Simulation summary

[r²SCAN ΔSCF on r²SCAN+rVV10 geometries] gaseous methyltrioxorhenium (ReO3Me), O atom (bonded to Re; one of 3 alike), isolated gas-phase molecule (remark: its lab check passed, but lacked some of these elements): oxygen 1s ionisation energy referred to the vacuum level and calibrated against one measured line = 538.25 eV, oxygen 1s core-electron binding energy shift (ΔCEBE) from O bonded to 2 H in gaseous H₂O = -1.65 eV, O 1s BE shift, initial-state part (reference: O bonded to 2 H in gas-phase H₂O) = 1.28 eV, screening term in ΔEB(O 1s) relative to O bound to 2 H in H₂O(g) = -2.93 eV